First-principles data

* W7Mo24Ge in Fm-3m: DFT-r2SCAN bulk modulus B$_0$ 279 GPa
* MgCdSi$_2$P$_4$ in I-4, tetragonal: r2SCAN+rVV10 elastic shear modulus 40 GPa, modulus of elasticity in tension 103 GPa
* SbAsO$_4$ in P2$_1$/m, monoclinic: r2SCAN+rVV10 bulk modulus B$_0$ 38 GPa
* ZrB$_6$(111) surface in Pm-3m, cubic: DFT-r2SCAN surface formation energy 0.94 J/m²
* Li2HgSnTe4 in #121: the study of doping limits (r2SCAN, against HSE06's band edges) n-type doping limit below the conduction band minimum 0.057 eV, p-type dopability limit above the valence band edge 0.61 eV
* Pd3PtBi4 in Cm, (110) surface: DFT-r2SCAN surface formation energy 0.52 J/m²
* Mg$_5$ZnN$_4$ in Pmmn, orthorhombic: DFT-r2SCAN density ρ 3.32 g cm⁻³, energy relative to competing phases 98 meV per atom, cohesive energy E$_c$ 3.62 eV atom⁻¹
* SrUO$_4$ in R-3m, rhombohedral: DFT-r2SCAN bulk modulus B$_0$ 147 GPa
* Co2AlSi2 in P-3m1: RPBE (remark: −0.39 eV on another face) E$_{ad}$ of H using RPBE 0.01 eV
* KAu in Pm-3m: DFT-r2SCAN net magnetic moment μ 0.00 μB/atom
* trirutile LiNbWO$_6$: DFT-HSE06 calculated minimum direct band gap 3.96 eV, calculated fundamental gap including spin–orbit effects 3.87 eV
* K$_2$WO$_4$ in C2/m, monoclinic: r2SCAN+rVV10 ΔH$_f$ -2.39 eV atom⁻¹; vs expt.: formation enthalpy = -1510.3 kJ/mol
* wolframite-type ScTaO$_4$, $\mathrm{Mg_{Sc}}$: derived from HSE06, and from the study of a defect (r2SCAN, against HSE06's band edges, with one trapped carrier's self-interaction removed) ΔE between dopant acceptor level E$_A$ and nearest band edge 1.03 eV
* cubic NiP$_2$, $\mathrm{C_{i}}$: DFT-r2SCAN (remark: with the framework broken) C–host binding energy for a single guest atom -3.00 eV
* glaserite-type Rb$_3$YV$_2$O$_8$: DFT-HSE06 calculated electronic band gap 4.98 eV
* SnGeS$_4$ in I-4, tetragonal: r2SCAN+rVV10 E$_b$ (hydrogenic acceptor) 162.6 meV, acceptor Bohr radius 5.2 Å, hydrogenic donor binding energy 78.3 meV, donor Bohr radius 10.8 Å, static dielectric constant for point-charge screening 8.7